PET-MAD-S 1.6 (machine-learned potential) predicts that a neutral W vacancy (site 1 of 2) in WMoN2 (P3m1) (32-atom cell, from the pure elements) has an energy of formation of -0.47 eV.

rev-vdW-DF2 gives the point defect Se_Mo (q = 0) (next to 5 S and 1 Se) in ordered W₀.₅Mo₀.₅S₁.₂₅Se₀.₇₅ (Pm, #6) (supercell size: 24 atoms, reference: pure elements) (remark: doubtful: it includes the strain energy of another functional's geometry) an energy of formation of 6.13 eV.

DFT-LDA gives Ge₄N₄OS (Cm, #8) an a-axis lattice constant of 5.714 Å, a b of 9.858 Å and a lattice constant c of 5.083 Å.

DFT (PBE) gives a TiNbGe₂(010) slab (Cmmm, #65) (4.7 Å thick layer) a near-Fermi-level density of states (DOS, window half-width ≈ 0.2 eV) of 0.697 states/eV per atom.

PBE+D3(BJ) predicts that a 2D sheet of NbSSe (P6₃mc, #186) (number of layers: 2) has an energy of cleavage of 0.56 J m-2.

DFT-LDA predicts that Sn3PbSe4 (Pm-3m) (remark: doubtful: the result may have an error that comes from the set-up or the analysis) has a G_Hill of 34.45 GPa, a Young's modulus (Voigt–Reuss–Hill average) of 87.09 GPa, a Poisson's ratio (Hill) of 0.264, a polycrystalline longitudinal elastic wave velocity vl of 3.905 km/s, a transverse elastic wave velocity in the polycrystal of 2.212 km/s and a Debye temperature (elastic) of 247.4 K.

DFT (PBE) gives a 2D sheet of rhombohedral tungsten disulfide (number of layers: 5) a computed direct band gap of 1.619 eV. Experimentally, bulk WS2 (3R, R3m) has a smallest direct gap of 2.06 eV (77 K, A exciton transition energy, exciton binding not added).

r2SCAN meta-GGA predicts that the point defect Bi_Nb in Z-phase NbCrN (25% Bi doping) has a near-Fermi-level density of states (DOS, window half-width ≈ 0.4 eV) of 0.469 states/eV per atom.

DFT (PBEsol) predicts that a NiFe(112̄0) slab (P6̄m2, #187) (7.4 Å thick layer) has a workfunction of 4.35 eV.

HSE06@PBE gives ferroelectric orthorhombic hafnium oxide a computed width of the largest electronic gap close to EF of 6.226 eV and a computed highest occupied to lowest unoccupied eigenvalue gap of 6.226 eV. In experiments on HfO2 (phase not stated), the band gap is 6.0 eV (gate oxide).

revTPSS gives a 2D sheet of As₂Se₂S an electron effective mass m* of 0.83 m_e.

DFT (PBE) predicts that an ordered W₀.₄Mo₀.₆(100) slab (C2/m, #12) (10.5 Å thick layer) (remark: doubtful: it includes the strain energy of another functional's geometry) has an E_surf of 3.29 J m-2.

DFT (PBEsol) gives MgHgZn₄O₆ (Cm, #8) an average distance from Mg to its 4 nearest neighbors of 1.970 Å and an average distance from Hg to its 4 nearest neighbors of 2.222 Å.

rev-vdW-DF2 predicts that the point defect Bi_Cu in copper cobalt sulfide (I4₁/amd, #141) (substituted fraction x = 1/4) (remark: doubtful: it includes the strain energy of another functional's geometry) has a substitution energy E_sub of 2.05 eV.

DFT (PBEsol) gives a KGdO₂(112̄0) slab (R3̄m, #166) (7.0 Å thick layer) an average nearest-neighbor distance of 2.293 Å, a film thickness measured between the outermost atomic centers of 5.497 Å and a shortest interatomic distance of 2.135 Å.

DFT (PBEsol) predicts that the (100) surface of Mg2SnSiN4 (I-4) (9.4 Å film) has an EA of 5.07 eV.